First-principles data

compound & space group & system & functional & remark & calculated min. direct gap [eV] \\
\hline
CdHg2Zn2Se5 & Imm2, orthorhombic & (100) surface plane, 6.2 Å thick film & HISS & - & 1.976 \\
NaCuZrTe3 & Pnma & (100) surface, 7.4 Å film & r²SCAN & doubtful: the gap is so narrow that the bands may be crossed or inverted & 0.145 \\
PtTe & P42/mmc, tetragonal & (101) surface plane, 10.2 Å thick film & HSE06 & - & 0.876 \\
BiSO & I4/mmm, tetragonal & (100) surface plane, 3.9 Å thick film & r²SCAN & - & 2.087 \\